{"formula": "GaAs (F-43m) with Hf on 3.12% of the Ga sites (6.9×10²⁰ cm⁻³)", "case": "periodic array of neutral dopants, at the undoped r2SCAN lattice, no spin-orbit coupling", "xc": "TASK on r²SCAN geometries", "remark": "not checked against measurements", "mean energy of the majority-spin Hf d level in the conduction band above the valence band edge [eV]": 2.67, "low-energy edge of the majority-spin hafnium d level in the conduction band, referenced to the valence band top [eV]": 2.32, "majority-spin Hf d CB resonance, upper edge above E_v [eV]": 2.83, "electron filling of the spin-majority Hf d-derived level in the conduction band [%]": 0.0, "fraction on Hf of the Hf d level in the majority-spin conduction band [%]": 29}